Calculated properties

Compound  Symmetry  Theory  E$_{form}$ [eV per atom]
Bi$_{2}$VSbO$_{8}$  No. 82  r²SCAN  -1.7